DFT-LDA gives K2TaSbO6 (P4/mmm) (remark: doubtful: it includes the strain energy of another functional's geometry) a formation energy per atom of -2.44 eV per atom.
MACE-MPA-0 (machine-learned potential) gives ZrCr4N5 (R-3m) a formation energy per atom of -0.64 eV per atom.